Ge<sub>3</sub>TeSe<sub>2</sub> (P3m1, no. 156), (10-10) face, top layer a half layer of GeSe, then GeSe, from the bulk band edges / HSE06 / valence band maximum below the vacuum level: 4.75 eV